Task: estimate the DFT-HSE06 result for the (11-20) surface plane of YCuSi (P6₃/mmc) (8.2 Å film).
Answer: electronic DOS in a window of about ±0.2 eV centered on the Fermi energy 0.244 states/eV per atom

Task: estimate the DFT (LDA) result for Sb substituting for Si (site 3 of 5) in Sn6GeSi5 (Pm) (1 in 10).
Answer: electronic DOS in a window of about ±0.4 eV centered on the Fermi energy 0.163 states/eV per atom

Q: What does HSEsol give for Sr₄SeTe₃ (Cmmm)?
A: The calculated energy band gap is 2.42 eV.

Task: estimate the r2SCAN+SOC result for a neutral Sb vacancy in TaPd9Sb2 (P4/mmm) (24-atom cell).
Answer: electronic DOS in a window of about ±0.4 eV centered on the Fermi energy 0.414 states/eV per atom

Task: estimate the r2SCAN+D3(BJ)-ATM result for a Ca dopant on a Mo site in Cr3Si-type Mo₃Si (1 in 24).
Answer: energy of substitution 2.89 eV

Q: What does DFT-r2SCAN give for Fe substituting for Si (site 1 of 2) in keatite (SiO2) (P43212) (1 in 12) (remark: doubtful)?
A: The lattice constant a is 7.508 Å, the c lattice constant is 9.164 Å and the change in cell volume per atom is 3.211 %.

Task: estimate the HISS result for a neutral Nb vacancy in Nb2Fe (I4/mmm) (27-atom cell).
Answer: electronic DOS in a window of about ±0.4 eV centered on the Fermi energy 0.517 states/eV per atom, spin polarization P close to the Fermi level 5.87 %, cell spin magnetic moment 8.24 μB and largest local magnetic moment (spin contribution) 2.778 μB

Q: What does rVV10+U give for a free-standing 2D crystal of USbAsO₆ (Cm) (2 layers)?
A: The cleaving energy is 0.59 J/m^2.

Task: estimate the DFT-r2SCAN result for the (001) surface plane of Ni₃P (Cmcm) (16.4 Å film).
Answer: surface energy γ 2.13 J/m^2

Task: estimate the PET-OMat-S+D3(BJ) (machine-learned potential) result for neutral I on the Cl site in KICl₂ (R-3m) (28-atom cell, from the pure elements).
Answer: formation energy 0.69 eV

Q: What does vdW-DF-cx give for a neutral missing Ta atom in Ca₂LaTaN₄ (Pmn2₁) (32-atom cell)?
A: The calculated energy of the lowest unoccupied state relative to the highest occupied state is 0.000 eV.

Task: estimate the BEEF-vdW result for the (101) surface plane of Zr₂N (I4₁/amd) (8.1 Å film) (remark: doubtful: it includes the strain energy of another functional's geometry).
Answer: surface energy γ 2.18 J/m^2

Task: estimate the PET-OMat-S (machine-learned potential) result for CaAg₂Ga (R-3m).
Answer: average volume per atom 22.6 Å3/atom

Q: What does DFT-HSE06 give for neutral Zr on the Si site (14-fold site) in ZrTiGeSi₃ (C222₁) (36-atom cell, from the pure elements) (remark: doubtful: it includes the strain energy of another functional's geometry)?
A: The formation energy is 0.94 eV.

Task: estimate the r2SCAN+D4 result for the (001) surface plane of rutile MgF₂ (13.8 Å film).
Answer: conduction band minimum below the vacuum level 1.23 eV

Task: estimate the DFT-PBEsol result for the (010) surface of SrBiO2Br (P21/m) (6.4 Å film) (remark: doubtful: the cell's symmetry or starting geometry may have kept it from a lower structure).
Answer: ionization potential (IP) 5.18 eV